Task: estimate the r2SCAN+D3(BJ) result for VS2IBr (P-1, No. 2).
Answer: calculated band-gap energy 1.0 eV

Q: What does AM05 give for ordered Zn0.25Cd0.75CN2 (R-3m, No. 166)?
A: The me* is 0.71 m_0.

Task: estimate the PBEsol result for CaAgRhH6 (F-43m, No. 216) (ε = +1.5% along [001], all other strain components zero).
Answer: calculated minimum direct energy gap 3.039 eV

Task: estimate the LDA result for HfV2 (I4/mmm, No. 139).
Answer: density of electronic states g(E) within roughly 0.2 eV on either side of the Fermi level 1.242 states/eV per atom and average vF 2.922 10⁵ m/s

Q: What does PBEsol give for NaAuC2 (P-6m2)?
A: The relative permittivity εr (electronic contribution, averaged over directions) is 4.184, the directionally averaged long-wavelength refractive index is 2.045 and the birefringence Δn (ne − no) is 0.970.

Task: estimate the HSE06 result for HgGa4Sb4Te (R3m, No. 160) (under uniaxial strain of -2% in the [11-20] direction).
Answer: calculated minimum direct energy gap 0.448 eV, energy difference ΔE with respect to the unstrained lattice 3.065 meV/atom and uniaxial normal stress (compression negative) -1.647 GPa

Task: estimate the r2SCAN result for Heusler MnNi2Al.
Answer: density of electronic states g(E) within roughly 0.2 eV on either side of the Fermi level 0.668 states/eV per atom, average vF 4.334 10⁵ m/s, DOS spin polarization near EF -49.84 % and maximum spin magnetic moment on a single atom 3.730 Bohr magnetons

Task: estimate the r2SCAN0+SOC result for Rb2ZnSe2 (Ibam, No. 72).
Answer: calculated band-gap energy 4.0 eV

Q: What does r2SCAN give for Zn2SnSe4 (I-42m, No. 121)?
A: The me* is 0.18 m_0.

Q: What does HLE17 give for Rb2NaP (P63/mmc)?
A: The me* is 0.22 m_0.

Q: What does HSE06+D3 give for IBr3 (P-1)?
A: The lattice parameter along the a axis is 5.829 Å, the lattice constant b is 6.412 Å, the lattice parameter c is 8.879 Å, the density ρ is 3.946 g/cm3, the mean distance to the closest neighbouring atom is 2.609 Å and the smallest first-neighbour distance of bromine is 2.523 Å.

Task: estimate the MS1 result for Ti3Ta3C4Si2 (P3m1, No. 156).
Answer: density of electronic states g(E) within roughly 0.4 eV on either side of the Fermi level 0.341 states/eV per atom

Q: What does vdW-DF3-opt1 give for LaInCN2O2 (P3m1, No. 156) (remark: doubtful)?
A: The hole conductivity effective mass (directional harmonic mean) is 1.764 m_0.

Task: estimate the r2SCAN result for Ru4Al3In9 (P1) (+1.2% biaxial strain in the (001) plane) (remark: without LO-TO splitting).
Answer: ω_max(Γ) 339 1/cm

Task: estimate the PBEsol+D3(BJ) result for BS (P-3m1).
Answer: atomic volume 13 A^3/atom

Q: What does MN15-L give for ordered Ga0.2Al0.8As (I-4, No. 82)?
A: The hole conductivity effective mass (directional harmonic mean) is 0.289 m_0.